Simulation summary

tetragonal NiCu2Al (I-4m2, #119) | rMS-RPBEl | density of states within about 0.4 eV of the Fermi level 0.396 states/eV per atom
tetragonal BaCoGa6 (P4/mmm, #123) | WC | density of states within about 0.4 eV of the Fermi level 0.517 states/eV per atom